Calculated properties

At the HSE06 level, Hg$_{6}$SeTe$_{5}$ (space group #156) shows a calculated E$_{g}$ of 0.0 eV.

At the PET-OMAD-S (machine-learned potential) level, ordered ZnS$_{0.5}$Se$_{0.5}$ (space group #156) shows a volume of 21 Å3/atom.